Calculated properties

Q: What does LAK on r2SCAN geometries give for an O atom (bonded to 1 In and 2 Ga; 3.27 Å from the defect) at an O vacancy (charge +2; the missing O was bonded to 3 In and 1 Ga; nearest metals In at 2.4 Å, In at 2.4 Å, In at 2.7 Å, Ga at 3.0 Å and Ga at 3.5 Å) in amorphous In-Ga oxide (In:Ga = 3:1) (remark: such values missed their lab check; a learned potential made the glass; includes a lasting rearrangement of the glass)?
A: The quadrupole coupling C_Q of ¹⁷O is 5.57 MHz.

Task: estimate the scalar-relativistic Hartree-Fock result for a single gas-phase pair of neutral B and Cr atoms (head-on impact, CM-frame energies, lowest electronic state obtained) (remark: not checked against measurements).
Answer: distance of closest approach (at 3000 eV) 0.1879 Å